Simulation summary

Within GGA-PBEsol, a two-dimensional (2D) nanosheet of TiSe2 (in-plane strain: +3%, biaxial) is found to have an electronic density of states near the Fermi level (within about 0.2 eV) of 0.239 states/eV per atom, a strain energy Es of 12.56 meV per atom and an average in-plane stress σ2D (+ tensile, − compressive) of 1.975 N/m.

D023 ZrAl3 (I4/mmm) (at a pressure of 5 GPa) was studied in r²SCAN, where its cell length a equals 3.945 Å, its c-axis lattice parameter equals 16.96 Å, its crystal density equals 4.333 g/cm^3, its mean nearest-neighbour distance equals 2.789 Å, its shortest center-to-vertex distance in the Zr coordination polyhedron equals 2.790 Å and its distance from Zr to its farthest first-shell neighbor equals 2.973 Å. As measured, ZrAl3 (I4/mmm) at ambient pressure has a = 3.999, c = 17.283 Å. As measured, ZrAl3 (I4/mmm) at ambient pressure has a density of 4.098 g/cm³ (X-ray density).

Pb2CuTeO6 (I4/m) ((001)-plane biaxial strain: +2%) was studied in SevenNet-l3i5 (machine-learned potential), where its strain energy Es equals 5.246 meV per atom and its half-trace of the in-plane stress tensor (compression negative) equals 2.894 GPa.

Within GGA-PBE, WVO4 (Pmma) (uniaxial strain ε = -1% along [100]) is found to have a total magnetic moment per atom of 0.22 μ_B/atom.

Within GGA-PBE, MgFe12Cd12Al4 (I-43m) is found to have a heat of formation of 0.18 eV/atom.

cubic CaTiO3 (Pm-3m) (at a pressure of 16 GPa) was studied in r²SCAN, where its cell length a equals 3.768 Å, its crystal density equals 4.219 g/cm^3, its mean nearest-neighbour distance equals 2.040 Å, its shortest center-to-vertex distance in the Ti coordination polyhedron equals 1.884 Å, its distance from Ti to its farthest first-shell neighbor equals 1.884 Å and its volumetric change equals -6.847 %. Experiment gives CaTiO3 (E2_1 (perovskite type), Pm-3m) at ambient pressure a = 3.81 Å. Experiment gives CaTiO3 (Pnma) at ambient pressure a density of 4.02 g/cm³ (298 K).

HfSSe (P3m1) was studied in PBE+D3(BJ), where its cell length a equals 3.656 Å, its c-axis lattice parameter equals 5.925 Å, its crystal density equals 7.010 g/cm^3, its mean nearest-neighbour distance equals 2.579 Å, its shortest center-to-vertex distance in the S coordination polyhedron equals 2.534 Å and its distance from S to its farthest first-shell neighbor equals 2.534 Å.

Within PBE+D3, hcp Mg (P6_3/mmc) ((11-20)-plane biaxial strain: -2.4%) is found to have an electronic density of states near the Fermi level (within about 0.2 eV) of 0.376 states/eV per atom and a half-trace of the in-plane stress tensor (compression negative) of -1.840 GPa.

HfZrTiS6 (P3m1) was studied in MACE-MPA-0 (machine-learned potential), where its V/N equals 17.7 Å³/atom.

Within HSE06@PBE, Mg3CdZn4S8 (Pm) is found to have a calculated lowest direct band-gap energy E_dir of 3.228 eV.

tetragonal PbTiO3 (uniaxial strain ε = +1.6% along [110]) was studied in GGA-PBEsol, where its strain energy Es equals 1.869 meV per atom and its applied uniaxial stress (σ > 0 for tension) equals 2.909 GPa.

Within MACE-MPA-0 (machine-learned potential), W2CoAl5 (P4/mmm) (uniaxial strain ε = +1% along [100]) is found to have a strain energy Es of -0.050 meV per atom and an applied uniaxial stress (σ > 0 for tension) of -0.109 GPa.

Within r²SCAN+rVV10, Os2N3F3 (C2) (remark: doubtful: it includes the strain energy of another functional's geometry) is found to have a heat of formation of -0.57 eV/atom.

Lu2ScAlO6 (I4/m) (at a pressure of 3 GPa) was studied in r²SCAN, where its V/N equals 10.8 Å³/atom.

Within LDA, ScAlAs2 (P3m1) is found to have a V/N of 24.7 Å³/atom.

Within PET-OMAD-S (machine-learned potential), ZrTa (Cmmm) is found to have an isotropic shear modulus μ (Hill approximation) of 17.81 GPa, a Young's modulus (Voigt–Reuss–Hill average) of 51.01 GPa, a ν_VRH of 0.432, a polycrystalline longitudinal sound velocity of 3.565 km/s, a polycrystalline transverse sound velocity of 1.234 km/s and a Debye temperature from elastic constants of 155.7 K.